DFT results

monoclinic KO3Cl [P2_1/m, no. 11], F on the Cl site, 1/8 substitution; DFT-r2SCAN; energy of substitution: 3.55 eV
Ge3Si [P-6m2], P substituting for Ge (site 1 of 3), 1 in 24; DFT-PBEsol; energy of substitution: 0.22 eV